When substitutional Al complexed with substitutional Ga in c-Si (charge -1, spin 1/2, about C3v symmetry, nucleus: Al with 3 Si at 2.41 Å and 1 Ga at 2.60 Å, part of the defect, 2.6 Å from the atom with the most spin) is calculated with PBEsol on HSE06 geometries, the ²⁷Al CQ is 9.82 MHz and the Voronoi atomic spin population ρ is 0.201 electrons. We ran DFT (PBEsol) on HfO2 (Pca2₁) doped with Ti at 12.5% of the cation sublattice ((111) film, biaxial strain ε = +2%, one quasi-random cation arrangement in a Hf28Ti4O64 cell) (remark: not checked against measurements) and found that its cell length a is 5.287 Å, its unit-cell parameter b is 5.007 Å and its c is 5.044 Å. We ran r2SCAN + spin-orbit coupling on hexagonal Cu4Ge2Hf3 (P-62m, hexagonal) (geometry optimized at the r²SCAN level) and found that its vF (Fermi-surface average) is 3.38 ×10⁵ m/s. When an H atom (nearest O at 0.974 and 2.12 Å; its O has Zn at 2.06 Å (which has 4 O), Zn at 2.08 Å (5 O), In at 2.23 Å (7 O)) at an O vacancy holding two H (charge +1; as one H on metal and a hydroxyl; the missing O was bonded to 1 In and 2 Ga; nearest metals Ga at 2.0 Å, Ga at 2.2 Å, In at 2.3 Å, Zn at 2.9 Å and Zn at 3.0 Å) in amorphous InGaZnO4 (a-InGaZnO4) is calculated with HSE06 on r2SCAN geometries (remark: a learned potential made the glass; it may ionize in a larger cell; this form is never the stable one in HSE06), the atomic s spin population ρs in the PAW sphere is -0.002 electrons. When the reaction Mo(CH2CHCH2)Cp(CO)2* → Mo(cyclo[CCHCHCHCH])(CH2CHCH2)(CO)2* + H* on Mo(110) precovered with 4.6 H per nm² (lateral cell area: 1.75 nm²) is calculated with harmonic transition-state theory on r2SCAN+rVV10//rev-vdW-DF2 (remark: the same calculation in rev-vdW-DF2 missed its lab check on clean surfaces' barriers; a bond is so stretched that an adsorbate may be little more than its pieces; an adsorbed state may be short-lived; the barrier may be far too high, as the path may not begin at the reactant's lowest pose; may be too fast, as any rise to the separated fragments isn't counted), the base-10 logarithm of the forward reaction rate constant in s⁻¹ at 200 °C is 1.8, the base-10 logarithm of the forward reaction rate constant in s⁻¹ at 300 °C is 3.7 and the base-10 logarithm of the forward reaction rate constant in s⁻¹ at 400 °C is 5.0. We ran PBE0-D3(BJ)/SMD//B3LYP-D4 on the aqueous cleavage of the Si-O bond of Si(CH3)3-OSiH3 (a cluster model of a low-k organosilicate) by HO2⁻ (keeping its O-O bond) (3 additional explicit water molecules, 1 M etchant, associative mechanism) (remark: this method missed its lab check; the change with temperature is unreliable) and found that its decadic logarithm of the Eyring–Polanyi rate per bond in s⁻¹ at 80 °C with etchant at 1 mol dm⁻³ is 1.2. When an In atom (bonded to 6 O at 2.03 to 2.61 Å) in a-InGaZnO (In:Ga:Zn = 3:2:1) (quenched, defect-free, sample ID 1) is calculated with r2SCAN meta-GGA (remark: such values missed their lab check, which had only other elements; a learned potential made the glass), the ¹¹⁵In nuclear quadrupole coupling constant (C_Q) is -349 MHz and the asymmetry ηQ of the quadrupole coupling tensor is 0.38. When the aqueous reaction H2O2 + SiH(OH)(GeH3)2 → H2O + Si(OH)2(GeH3)2 (undissociated molecules at 1 mol/L in pure water, no explicit solvent) is calculated with r2SCAN-D4/SMD//B3LYP-D4 (remark: checked against only a few measurements), the Gibbs free energy change for the reaction at 25 °C is -428.4 kJ mol⁻¹. When adsorbed O atom on the bare (111) surface of gold (surface coverage 0.86 /nm²) is calculated with rev-vdW-DF2 (remark: the same calculation in r2SCAN+rVV10 missed its lab check; the real surface's reconstruction is left out), the E_ads (negative for stable adsorption) is -3.39 eV and the Ead referenced to 0.5 O2 is -0.30 eV. We ran r2SCAN meta-GGA on a free-standing [2-1-10] nanowire (d = 1.23 nm) of hexagonal Os (P63/mmc, hexagonal) (23-atom repeat unit) (remark: not checked against measurements; magnetic here, unlike the bulk, perhaps spuriously) and found that its E − E_bulk per atom at 0 K is 1.074 eV atom⁻¹ and its excess energy per unit nominal surface area at 0 K is 3.75 J m-2. When orthorhombic In2LaRh (Cmcm, orthorhombic) (geometry optimized at the r²SCAN level, axis convention a < c < b) is calculated with DFT (PBEsol), the specific Sharvin conductance, (111) plane is 0.381 ×10¹⁵ S/m². We ran r2SCAN meta-GGA on O-deficient site (V_O) with added F close to the a-SiO2/a-InGaZnO4 interface (2.2 Å into the a-InGaZnO4 from interface 2) (remark: one site in one model; the defect moves or rebonds away from this site; an unsure charge correction; a lower structure may be missing; not checked against measurements) and found that its fluorine binding energy with respect to interstitial F 5.1 Å into amorphous InGaZnO4 (positive = bound), Fermi level at the valence-band maximum of amorphous InGaZnO4 is 0.59 eV, its binding energy of F relative to interstitial F at 5.1 Å into the amorphous InGaZnO4, positive for bound, EF at the a-InGaZnO4 midgap is 1.63 eV and its F binding energy relative to interstitial F 5.1 Å into a-InGaZnO4, positive if bound, EF at the CBM of a-InGaZnO4 is 1.63 eV.